When Na4Pu3VS8 (R-3m) is calculated with DFT-r2SCAN, the shortest V–S distance is 2.62 Å, the shortest Pu–S distance is 2.76 Å and the shortest Na–S distance is 2.87 Å.
When Zr2CoNi6 (C2/m) is calculated with DFT-r2SCAN, the per-atom electron population of the occupied Zr(4d) states is 3.2, the occupied Zr 4d band center relative to the Fermi level is -2.70 eV, the per-atom electron population of the occupied Co(3d) states is 7.8, the occupied Co 3d band center relative to the Fermi level is -2.45 eV, the per-atom electron population of the occupied Ni(3d) states is 8.8 and the occupied Ni 3d band center relative to the Fermi level is -2.05 eV.
When LaPt2Ge2 (P4/nmm) is calculated with DFT-r2SCAN, the La 5d projected DOS at the Fermi level (states/eV per La atom) is 0.72, the La 4f projected DOS at the Fermi level (states/eV per La atom) is 0.10, the Pt 5d projected DOS at the Fermi level (states/eV per Pt atom) is 0.37, the Ge 4s projected DOS at the Fermi level (states/eV per Ge atom) is 0.068 and the Ge 4p projected DOS at the Fermi level (states/eV per Ge atom) is 0.39.
When Y2In (P63/mmc) is calculated with DFT-r2SCAN, the average imaginary part of the interband relative permittivity (800–2500 nm) is 24.
We ran DFT-r2SCAN on Ca3Y2Sb3O14 (C2/m) and found that its per-atom electron population of the occupied O(2p) states is 5.1 and its occupied O 2p band center relative to the Fermi level is -1.88 eV.
We ran r²SCAN+U on Ba2CuMgFe2F14 (C2/c) and found that its main component Vzz of the EFG tensor at Ba is -4.65 ×10²¹ V/m², its asymmetry parameter η of the Ba EFG tensor is 0.56, its magnitude of CQ(Ba) is 26.5 MHz, its highest ν_NQR(Ba) is 13.9 MHz, its main component Vzz of the EFG tensor at Cu is -23.0 ×10²¹ V/m² and its asymmetry parameter η of the Cu EFG tensor is 0.48.
We ran r²SCAN+U on Cs2Ni3VF12 (R-3m) and found that its per-atom electron population of the occupied Cs(5p) states is 6.0, its DOS-weighted average of E − E_VBM over occupied Cs 5p states is -6.42 eV, its per-atom electron population of the occupied Ni(3d) states is 8.1, its DOS-weighted average of E − E_VBM over occupied Ni 3d states is -2.06 eV, its per-atom electron population of the occupied V(3d) states is 2.7 and its DOS-weighted average of E − E_VBM over occupied V 3d states is -4.58 eV.
We ran DFT-r2SCAN on ScNbAs2 (R3m) and found that its per-atom electron population of the occupied Sc(3d) states is 1.9, its occupied Sc 3d band center relative to the Fermi level is -3.19 eV, its per-atom electron population of the occupied Nb(4d) states is 4.3, its occupied Nb 4d band center relative to the Fermi level is -2.91 eV, its per-atom electron population of the occupied As(4s) states is 1.5 and its occupied As 4s band center relative to the Fermi level is -11.78 eV.
We ran r²SCAN+rVV10 on VSb2Se4 (C2/m) and found that its electron effective mass along the b axis is 0.20 m₀, its mn* at 11° to the bc-plane normal is 0.76 m₀ and its electron effective mass along a direction 11° from [001] is 1.6 m₀.
When Ag2ZnGeTe4 (I-4) is calculated with r²SCAN+rVV10, the B0 is 49 GPa.
We ran r²SCAN shifted to the HSE06 gap on Ag2CuAsO4 (P1) and found that its calculated E_onset − Eg is 0.60 eV, its photon energy at which the direct absorption coefficient reaches 10 μm⁻¹ is 1.85 eV, its α_direct at λ = 589 nm is 15 per μm and its ideal PCE at 0.5 μm absorber thickness (direct transitions only) is 16.3 %.
When Ge2P2S6 (P21/c) is calculated with DFT-r2SCAN, the effective mass of holes at 17° to the bc-plane normal is 0.69 m₀, the mh* (17° from c) is 3.2 m₀ and the mh* (∥ b) is 3.8 m₀.